Calculated properties

According to r²SCAN, tetragonal Mg23Sb3N3 (P4mm) has a net magnetization of 0.0 Bohr magnetons per atom.